DFT results

1T-NbS2 (space group P-3m1) | r²SCAN+D3(BJ) | density of states within about 0.4 eV of the Fermi energy 0.517 states/eV per atom
CuAgP2N4 (space group P2221), 2 + 2 superlattice | HSE (remark: doubtful) | direction-averaged hole mass m$_{h}$ (harmonic mean) 2.675 mₑ